DFT results

At the r2SCAN+rVV10 level, a full inhibitor layer of acetic acid (bound by AcOH → C2H3O2* + ½ H2) on TiN(100) (clean surface) (5.6 molecules per nm² in a 1.78 nm² surface cell) shows an average oxygen–titanium distance for the bonds that attach the adsorbate to the surface of 2.05 Å, an average Bader charge on each molecule's largest adsorbed fragment of -0.69 e and a change in the cell's dipole moment from the uninhibited surface (positive if its positive end points outward) of -0.08 e Å.